{"compound": "orthorhombic B1 In4 Sb5", "space_group": "Imm2, orthorhombic", "system": "+1% biaxial strain in the (001) plane, other dimensions held", "method": "HSE06 hybrid DFT", "strain-induced change in total energy [meV atom⁻¹]": 2.109, "mean in-plane normal stress in the tension-positive convention [GPa]": 1.063}
{"compound": "orthorhombic Hf1 N4 Nb2 W1", "space_group": "Pmm2, orthorhombic", "method": "r2SCAN meta-GGA", "ΔH_f [eV per atom]": -1.16}
{"compound": "B19′ NiTi", "system": "+1.2% shear strain between [100] and [010]", "method": "r2SCAN meta-GGA", "mean nearest-neighbour distance [Å]": 2.505, "shortest Ti nearest-neighbour distance [Å]": 2.505, "largest Ti–ligand distance in the first coordination shell [Å]": 2.579}
{"compound": "hexagonal H1 Lu1 Se1", "space_group": "P-6m2, hexagonal", "method": "HISS", "calculated bandgap [eV]": 2.59}
{"compound": "cubic Co1 Mn1 Sn1 Ti1", "space_group": "F-43m, cubic", "method": "PET-OMat-S (machine-learned potential)", "polycrystalline longitudinal elastic wave velocity v_l [km/s]": 5.912, "polycrystalline transverse sound velocity [km/s]": 3.425, "elastic Debye temperature θ_D [K]": 469.6}
{"compound": "Al2SnSe", "space_group": "I-42d", "method": "DFT-LDA", "arithmetic mean of the Voigt and Reuss shear moduli [GPa]": 27.69, "aggregate Young's modulus Y (VRH) [GPa]": 70.91, "elastic tensor component C11 [GPa]": 77.18, "elastic tensor component C12 [GPa]": 44.31, "elastic tensor component C13 [GPa]": 40.17}
{"compound": "Lu2GaTe", "space_group": "R-3m", "method": "PET-MAD-S 1.6 (machine-learned potential)", "mean atomic volume [Å^3/atom]": 26.0}
{"compound": "ZnZrTa", "space_group": "Cmme", "method": "HSE06 hybrid DFT", "remark": "doubtful: it includes the strain energy of another functional's geometry", "ΔH_f [eV per atom]": 0.02}
{"compound": "Si2N2O", "space_group": "Cmc21", "system": "+1.6% biaxial strain in the (100) plane, other dimensions held", "method": "DD-r2SCANH", "calculated smallest direct gap [eV]": 7.894}
{"compound": "monoclinic Mn1 Ni2 Pd1", "space_group": "C2/m, monoclinic", "method": "WC", "calculated bandgap [eV]": 0.00}
{"compound": "tetragonal Al1 Rh2 Ti1", "space_group": "P4/mmm, tetragonal", "method": "r2SCAN+rVV10", "ΔH_f [eV per atom]": -0.99}
{"compound": "monoclinic Cd1 Pb1 Sn2 Te4", "space_group": "P2/m, monoclinic", "system": "-2.4% uniaxial strain along [001]", "method": "DFT (PBEsol)", "strain-induced change in total energy [meV atom⁻¹]": 2.447, "σ_uniaxial (tensile > 0) [GPa]": -1.040}